Computed values

* glassy InGaZnO₄, Zn atom (bonded to 4 O; 3.29 Å from the defect) at an O vacancy holding one H (charge -1; as H on metal; the missing O was bonded to 1 In, 1 Ga and 1 Zn; nearest metals Ga at 1.8 Å, Zn at 2.1 Å, In at 2.6 Å, Zn at 2.7 Å and Zn at 3.3 Å): r2SCAN meta-GGA (remark: not checked against measurements; a learned potential made the glass; it may ionize in a larger cell; metals trap two of the electrons, and in HSE06 such forms are almost never as stable as charge +1; includes a lasting rearrangement of the glass; without the cell's charged background, about 0.2 eV higher per unit of positive charge; with the core hole its sign may differ) initial-state Zn 1s core-level binding energy shift relative to the Zn average in the defect-free film -0.05 eV, initial-state chemical shift of the Zn 1s XPS binding energy from the same atom's defect-free value 0.43 eV
* a-In–Ga–Zn–O with cation ratio In:Ga:Zn = 2:2:1, Zn atom (neighbours O at 1.89, 1.92, 1.95 and 2.09 Å; nearest metal Ga at 2.91 Å; 2.39 Å from the defect) at interstitial H (charge +1; as a hydroxyl; nearest metals Zn at 2.4 Å, Zn at 2.6 Å, In at 2.7 Å, In at 2.7 Å and In at 2.8 Å): r2SCAN meta-GGA (remark: not checked against measurements; a learned potential made the glass; without the cell's charged background, about 0.2 eV higher per unit of positive charge; with the core hole its sign may differ) initial-state Zn 1s core-level binding energy shift relative to the Zn average in the defect-free film 0.11 eV, initial-state chemical shift of the Zn 1s XPS binding energy from the same atom's defect-free value 0.48 eV
* a-In-Zn-O (cation ratio In:Zn = 1:3), Zn atom (bonded to 3 O; to 4 O without the defect; 2.43 Å from the defect) at an O vacancy (charge +2; the missing O was bonded to 4 Zn; nearest metals Zn at 2.4 Å, Zn at 2.5 Å, Zn at 2.5 Å, Zn at 2.6 Å and Zn at 2.8 Å): r2SCAN meta-GGA (remark: not checked against measurements; a learned potential made the glass; without the cell's charged background, about 0.2 eV higher per unit of positive charge; with the core hole its sign may differ) initial-state Zn 1s core-level binding energy shift relative to the Zn average in the defect-free film 0.77 eV, initial-state chemical shift of the Zn 1s XPS binding energy from the same atom's defect-free value 0.88 eV
* a-Ga-Zn-O (cation ratio Ga:Zn = 2:1), Zn atom (bonded to 4 O; 2.67 Å from the defect) at interstitial H (charge -1; as H on metal; nearest metals Ga at 1.6 Å, Ga at 1.9 Å, Ga at 2.6 Å, Zn at 2.7 Å and Zn at 3.2 Å): r2SCAN meta-GGA (remark: not checked against measurements; a learned potential made the glass; usually not the lowest form at this charge; without the cell's charged background, about 0.2 eV higher per unit of positive charge; with the core hole its sign may differ) initial-state Zn 1s core-level binding energy shift relative to the Zn average in the defect-free film 0.40 eV, initial-state chemical shift of the Zn 1s XPS binding energy from the same atom's defect-free value 0.07 eV
* a-In–Ga–Zn–O with cation ratio In:Ga:Zn = 2:1:2, Zn atom (bonded to 4 O; 3.17 Å from the defect) at an O vacancy (charge +2; the missing O was bonded to 2 In, 1 Ga and 1 Zn; nearest metals Zn at 2.0 Å, Ga at 2.4 Å, In at 2.4 Å, In at 2.4 Å and Zn at 3.2 Å): r2SCAN meta-GGA (remark: not checked against measurements; a learned potential made the glass; includes a lasting rearrangement of the glass; without the cell's charged background, about 0.2 eV higher per unit of positive charge; with the core hole its sign may differ) initial-state Zn 1s core-level binding energy shift relative to the Zn average in the defect-free film 0.23 eV, initial-state chemical shift of the Zn 1s XPS binding energy from the same atom's defect-free value 0.33 eV
* a-In–Ga–Zn–O with cation ratio In:Ga:Zn = 1:1:2, Zn atom (bonded to 4 O; 3.61 Å from the defect) at interstitial H (charge -1; as a hydroxyl; nearest metals Zn at 2.4 Å, Zn at 2.4 Å, Zn at 2.5 Å, Ga at 2.8 Å and In at 3.0 Å): r2SCAN meta-GGA (remark: not checked against measurements; a learned potential made the glass; it may ionize in a larger cell; metals trap two of the electrons, and in HSE06 such forms are almost never as stable as charge +1; without the cell's charged background, about 0.2 eV higher per unit of positive charge; with the core hole its sign may differ) initial-state Zn 1s core-level binding energy shift relative to the Zn average in the defect-free film -0.50 eV, initial-state chemical shift of the Zn 1s XPS binding energy from the same atom's defect-free value 0.10 eV
* amorphous In-Ga-Zn oxide (In:Ga:Zn = 4:2:3), Zn atom (bonded to 4 O; 3.70 Å from the defect) at interstitial H (charge -1; as a hydroxyl; nearest metals Zn at 2.3 Å, Zn at 2.3 Å, Zn at 2.5 Å, In at 2.7 Å and In at 3.1 Å): r2SCAN meta-GGA (remark: not checked against measurements; a learned potential made the glass; it may ionize in a larger cell; metals trap two of the electrons, and in HSE06 such forms are almost never as stable as charge +1; without the cell's charged background, about 0.2 eV higher per unit of positive charge; with the core hole its sign may differ) initial-state Zn 1s core-level binding energy shift relative to the Zn average in the defect-free film 0.39 eV, initial-state chemical shift of the Zn 1s XPS binding energy from the same atom's defect-free value 0.08 eV
* a-In–Ga–Zn–O with cation ratio In:Ga:Zn = 1:1:4, Zn atom (bonded to 4 O and 1 H; to 4 O without the defect; 1.98 Å from the defect) at interstitial H (charge -1; as H on metal; nearest metals Zn at 1.6 Å, Zn at 2.0 Å, Zn at 2.5 Å, Zn at 2.7 Å and Zn at 3.1 Å): r2SCAN meta-GGA (remark: not checked against measurements; a learned potential made the glass; usually not the lowest form at this charge; without the cell's charged background, about 0.2 eV higher per unit of positive charge; with the core hole its sign may differ) initial-state Zn 1s core-level binding energy shift relative to the Zn average in the defect-free film 0.04 eV, initial-state chemical shift of the Zn 1s XPS binding energy from the same atom's defect-free value -0.18 eV
* a-In–Ga–Zn–O with cation ratio In:Ga:Zn = 3:2:1, Zn atom (bonded to 4 O; 1.68 Å from the defect) at an O vacancy (charge 0; the missing O was bonded to 2 In, 1 Ga and 1 Zn; nearest metals Zn at 1.7 Å, Ga at 1.7 Å, In at 2.6 Å, In at 3.0 Å and In at 3.7 Å): r2SCAN meta-GGA (remark: not checked against measurements; a learned potential made the glass; with the core hole its sign may differ) initial-state Zn 1s core-level binding energy shift relative to the Zn average in the defect-free film 0.88 eV, initial-state chemical shift of the Zn 1s XPS binding energy from the same atom's defect-free value 0.63 eV
* a-In–Ga–Zn–O with cation ratio In:Ga:Zn = 1:3:6, Zn atom (bonded to 4 O; to 6 O without the defect; 3.44 Å from the defect) at an O vacancy holding one H (charge -1; as H on metal; the missing O was bonded to 2 In, 1 Ga and 1 Zn; nearest metals In at 2.0 Å, Zn at 2.0 Å, Ga at 2.5 Å, In at 2.6 Å and Zn at 3.1 Å): r2SCAN meta-GGA (remark: not checked against measurements; a learned potential made the glass; the structure isn't a minimum in HSE06; metals trap two of the electrons, and in HSE06 such forms are almost never as stable as charge +1; includes a lasting rearrangement of the glass; without the cell's charged background, about 0.2 eV higher per unit of positive charge; with the core hole its sign may differ) initial-state Zn 1s core-level binding energy shift relative to the Zn average in the defect-free film -0.08 eV, initial-state chemical shift of the Zn 1s XPS binding energy from the same atom's defect-free value 0.14 eV
* a-In–Ga–Zn–O with cation ratio In:Ga:Zn = 1:3:2, Zn atom (bonded to 4 O; 3.99 Å from the defect) at interstitial H (charge -1; as a hydroxyl; nearest metals Ga at 2.4 Å, Ga at 2.5 Å, Zn at 2.6 Å, Zn at 2.7 Å and In at 2.8 Å): r2SCAN meta-GGA (remark: not checked against measurements; a learned potential made the glass; metals trap two of the electrons, and in HSE06 such forms are almost never as stable as charge +1; without the cell's charged background, about 0.2 eV higher per unit of positive charge; with the core hole its sign may differ) initial-state Zn 1s core-level binding energy shift relative to the Zn average in the defect-free film -0.14 eV, initial-state chemical shift of the Zn 1s XPS binding energy from the same atom's defect-free value -0.11 eV
* a-In-Zn-O (cation ratio In:Zn = 1:5), Zn atom (with a share of the trapped electrons; neighbours O at 2.00, 2.00 and 2.04 Å; nearest metal Zn at 2.56 Å; 1.87 Å from the defect) at an O vacancy (charge 0; the missing O was bonded to 4 Zn; nearest metals Zn at 1.7 Å, Zn at 1.9 Å, Zn at 2.1 Å, Zn at 2.8 Å and Zn at 2.9 Å): r2SCAN meta-GGA (remark: not checked against measurements; a learned potential made the glass; it may ionize in a larger cell; with the core hole its sign may differ) initial-state Zn 1s core-level binding energy shift relative to the Zn average in the defect-free film 0.58 eV, initial-state chemical shift of the Zn 1s XPS binding energy from the same atom's defect-free value 0.60 eV
* a-In-Zn-O (cation ratio In:Zn = 1:2), Zn atom (with a share of the trapped electrons; neighbours O at 1.99, 2.06 and 2.18 Å; nearest metal Zn at 2.65 Å; 3.79 Å from the defect) at interstitial H (charge -1; as a hydroxyl; nearest metals Zn at 2.4 Å, In at 2.4 Å, In at 2.8 Å, Zn at 3.0 Å and In at 3.0 Å): r2SCAN meta-GGA (remark: not checked against measurements; a learned potential made the glass; it may ionize in a larger cell; metals trap two of the electrons, and in HSE06 such forms are almost never as stable as charge +1; without the cell's charged background, about 0.2 eV higher per unit of positive charge; with the core hole its sign may differ) initial-state Zn 1s core-level binding energy shift relative to the Zn average in the defect-free film 1.20 eV, initial-state chemical shift of the Zn 1s XPS binding energy from the same atom's defect-free value 0.80 eV
* a-In–Ga–Zn–O with cation ratio In:Ga:Zn = 5:1:3, Zn atom (bonded to 4 O; 3.13 Å from the defect) at interstitial H (charge +1; as a hydroxyl; nearest metals Ga at 2.4 Å, Zn at 2.5 Å, Zn at 2.6 Å, Zn at 3.1 Å and Ga at 3.2 Å): r2SCAN meta-GGA (remark: not checked against measurements; a learned potential made the glass; includes a lasting rearrangement of the glass; without the cell's charged background, about 0.2 eV higher per unit of positive charge; with the core hole its sign may differ) initial-state Zn 1s core-level binding energy shift relative to the Zn average in the defect-free film 0.46 eV, initial-state chemical shift of the Zn 1s XPS binding energy from the same atom's defect-free value -0.10 eV